Computed values

Nb3B4(001)/SnSe(010) (Cmcm) stack
functional: r²SCAN+rVV10
minimum distance across the interface d_min: 2.60 Å
interface dipole barrier: 0.316 eV